Calculated properties

## trigonal intermetallic Ir2Ni (No. 164), uniaxial strain ∥ [11-20]: +2%
LDA results
density of states within about 0.2 eV of the Fermi level: 1.332 states/eV per atom
mean Fermi velocity: 3.858 10⁵ m/s
largest spin moment on one atom: 0.000 μB
energy relative to the unstrained cell: 7.572 meV/atom
uniaxial stress, positive in tension: 9.203 GPa

## trigonal barium yttrium selenide BaY2Se3 (No. 164), fixed BaLa2Se3 cell
WC results
density of states within about 0.2 eV of the Fermi level: 0.484 states/eV per atom

## cubic manganese osmium silicide Mn2OsSi (No. 216)
HSE06 results
remark: not the ground state
density of states within about 0.2 eV of the Fermi level: 0.155 states/eV per atom
spin polarisation near the Fermi level: 97.26 %
shear modulus (Hill average): 63.26 GPa
Young's modulus (Hill average): 170.7 GPa
elastic constant C11: 222.0 GPa
elastic constant C12: 172.6 GPa

## cubic intermetallic CaSn2 (No. 227)
LDA (VWN) results
remark: doubtful
density of states within about 0.2 eV of the Fermi level: 0.236 states/eV per atom

## rhombohedral tin indium telluride SnIn2Te4 (No. 166)
r²SCAN+rVV10 results
density of states within about 0.2 eV of the Fermi level: 0.239 states/eV per atom

## hexagonal intermetallic Mg3ZnGa2Al3 (No. 189)
PBEsol results
density of states within about 0.2 eV of the Fermi level: 0.321 states/eV per atom

## orthorhombic intermetallic YRhAuCu (No. 47)
r2SCAN results
density of states within about 0.2 eV of the Fermi level: 0.119 states/eV per atom
Drude plasma energy (mean over directions): 3.484 eV
resistivity times mean free path, ρλ (mean over directions): 34.76 10⁻¹⁶ Ω m²

## trigonal indium gallium telluride InGaTe (No. 156), uniaxial strain ∥ [0001]: -1%
r2SCAN results
density of states within about 0.2 eV of the Fermi level: 0.299 states/eV per atom
mean Fermi velocity: 7.931 10⁵ m/s
energy relative to the unstrained cell: 0.298 meV/atom
uniaxial stress, positive in tension: -0.297 GPa

## tetragonal intermetallic Mg2Sc3Cu (No. 123)
r²SCAN+SOC results
density of states within about 0.2 eV of the Fermi level: 0.783 states/eV per atom

## cubic copper germanide Cu3Ge (No. 221)
HSE06 results
density of states within about 0.2 eV of the Fermi level: 0.231 states/eV per atom
mean Fermi velocity: 12.97 10⁵ m/s

## infinite-layer CuSrO2
WC results
density of states within about 0.2 eV of the Fermi level: 0.184 states/eV per atom
mean Fermi velocity: 6.577 10⁵ m/s

## trigonal zirconium iron oxide ZrFe5O3 (No. 157)
PBEsol+SOC results
density of states within about 0.2 eV of the Fermi level: 0.842 states/eV per atom
largest spin moment on one atom: 2.894 μB
largest orbital moment on one atom, in size: 0.063 μB

## orthorhombic intermetallic TaNbRu (No. 69)
LDA results
density of states within about 0.2 eV of the Fermi level: 1.028 states/eV per atom

## cubic intermetallic Hg7Sn (No. 225)
LDA results
density of states within about 0.2 eV of the Fermi level: 0.323 states/eV per atom

## tetragonal intermetallic Ti3Cu2 (No. 139), pressurized to 2 GPa
HSE06 results
density of states within about 0.2 eV of the Fermi level: 0.723 states/eV per atom

## cubic intermetallic Nb3In (No. 223), +0.5% biaxial strain parallel to (110)
LDA (VWN) results
density of states within about 0.2 eV of the Fermi level: 1.588 states/eV per atom